* TiSi₂O₆ (space group C2, no. 5), -1% uniaxial deformation along [010]: LAK (remark: doubtful) mean electron effective mass 8.41 m_e
* Mg₂Hf₃O₈ (space group P6₃mc, no. 186): RPBE mean electron effective mass 1.57 m_e
* K₄BeAs₂ (space group R-3m, no. 166): GGA-PBEsol mean electron effective mass 0.26 m_e
* Mg2CdZn3Se6 (space group P3m1), +1% biaxial strain in the (11-20) plane: GGA-PBEsol mean electron effective mass 0.11 m_e